Computed values

[r²SCAN] InGaZnO4 with an amorphous structure, O atom (bonded to 3 In and 1 Ga; 3.70 Å from the defect) at interstitial H (charge -1; as a hydroxyl; nearest metals Ga at 2.5 Å, Ga at 2.7 Å, In at 2.7 Å, Zn at 2.7 Å and Ga at 2.8 Å) (remark: not checked against measurements; a learned potential made the glass; it may ionize in a larger cell; metals trap two of the electrons, and in HSE06 such forms are almost never as stable as charge +1; includes a lasting rearrangement of the glass; without the cell's charged background, about 0.2 eV higher per unit of positive charge; with the core hole its sign may differ): initial-state ΔBE(O 1s) vs. the O mean in the defect-free film = 0.15 eV, O 1s BE shift (initial state only, same atom, defective minus pristine) = -0.04 eV